First-principles data

When Na3MgNbO5 (space group P2/c) is calculated with r²SCAN, the total magnetic moment per atom is 0.00 μ_B/atom.
We ran r2SCANh on Li3Y2AsP2 (space group R3m) and found that its theoretical minimum vertical gap between the valence and conduction bands is 1.46 eV and its ρ_calc is 3.82 g/cm³.
We ran r²SCAN on Mn2CuGe (space group P4/mmm) and found that its FM stabilisation energy against the most favourable competing order is -53 meV per magnetic atom.
We ran r2SCAN+U on RbMnHfF7 (space group Cm) and found that its enthalpy of formation is -3.57 eV/atom.
When Ti5Sb2S3 (space group R-3m) is calculated with PBE, the total magnetic moment per atom is 0.00 μ_B/atom.
We ran r²SCAN on Y2AgF7 (space group R-3m) and found that its total magnetic moment per atom is 0.00 μ_B/atom.
When YbAu2 (space group I4/mmm) is calculated with r²SCAN, the ρ_calc is 15.07 g/cm³, the signed distance to the hull of all other phases (positive above) is -35 meV atom⁻¹, the atomisation energy per atom is 3.78 eV/atom and the N(E_F) is 1.51 per eV per atom.
When K3(H2SO4)(HSO4)3 (space group P1) is calculated with r²SCAN, the average volume per atom is 13.5 Å³ per atom.
When diholmium trisulfide (space group R-3) is calculated with r2SCAN+rVV10 (remark: 4f moments left out), the total magnetic moment per atom is 0.00 μ_B/atom.
When ThUO4 (space group I4/mcm) is calculated with r²SCAN, the average volume per atom is 14.2 Å³ per atom.
When Th3Zr2Pt5Sn5 (space group C2) is calculated with r²SCAN, the average volume per atom is 24.4 Å³ per atom.
When thorium(IV) selenide (space group Fm-3m) is calculated with r2SCAN+rVV10, the bulk elastic modulus is 82 GPa.
We ran r²SCAN on KGaSi2O6 (space group C2) and found that its ρ_calc is 2.82 g/cm³ and its atomisation energy per atom is 5.64 eV/atom.
When LiCuO (space group I4/mmm) is calculated with r2SCANh, the total magnetic moment per atom is 0.00 μ_B/atom.
We ran r2SCAN+rVV10 on cesium hexabromohafnate (space group P-3m1) and found that its total magnetic moment per atom is 0.00 μ_B/atom.
We ran r²SCAN on CaEu3S4 (space group Pm-3m) and found that its site magnetic moment (max.) is 6.78 μ_B, its saturation magnetization is 1.23 T, its unsigned degree of spin polarisation at E_F is 89 % and its FM stabilisation energy against the most favourable competing order is 16 meV per magnetic atom.
We ran PBE on SrZrN2 (space group P4/nmm) and found that its average volume per atom is 17.2 Å³ per atom.
When Mn2NbSn (space group Fm-3m) is calculated with r²SCAN, the ρ_calc is 8.05 g/cm³, the atomisation energy per atom is 4.15 eV/atom and the N(E_F) is 0.394 per eV per atom.
When FeRhO2(OH)2 (space group P2_1/c) is calculated with r²SCAN, the enthalpy of formation is -1.21 eV/atom.
We ran PBEsol on LiCaC2N (space group Cm) and found that its average volume per atom is 12.2 Å³ per atom.
When cubic Rb2TiF6 (space group Fm-3m) is calculated with r2SCAN+U, the total magnetic moment per atom is 0.00 μ_B/atom.
We ran r²SCAN on CeCoC2 (space group Amm2) and found that its ρ_calc is 7.26 g/cm³, its atomisation energy per atom is 6.29 eV/atom and its N(E_F) is 0.57 per eV per atom.
When EuMg2As2 (space group P-3m1) is calculated with r²SCAN, the theoretical energy band gap is 0.00 eV.
When Ca2ZrN2 (space group R-3m) is calculated with r2SCAN+rVV10, the average volume per atom is 17.2 Å³ per atom.
In the lab, BaGe2 (orthorhombic BaSi2 type, Pnma) shows a density of 5.14 g/cm³. We ran r²SCAN on BaGe2 (space group Imma) and found that its ρ_calc is 5.51 g/cm³, its atomisation energy per atom is 3.82 eV/atom and its N(E_F) is 0.431 per eV per atom.
When Ti2WAl (space group P4/mmm) is calculated with r²SCAN, the total magnetic moment per atom is 0.00 μ_B/atom.
When CaRh2IrB2 (space group Cmmm) is calculated with r²SCAN, the total magnetic moment per atom is 0.00 μ_B/atom.
We ran r2SCAN+U on Ni2AlSbO6 (space group R3) and found that its ρ_calc is 6.03 g/cm³ and its signed distance to the hull of all other phases (positive above) is 34 meV atom⁻¹.
We ran r2SCAN+rVV10 on Hg3Au2S4 (space group P-42c) and found that its average volume per atom is 24.4 Å³ per atom.
When CaLaFeO4 (space group P4/nmm) is calculated with r2SCAN+U+rVV10, the average volume per atom is 13.0 Å³ per atom.
We ran HSE06+D3 on CaThN2 (space group I4_1/amd) and found that its average volume per atom is 16.1 Å³ per atom.
When CaLu3Au4 (space group Im-3m) is calculated with r²SCAN, the shear elastic modulus is 34 GPa and the elastic modulus is 92 GPa.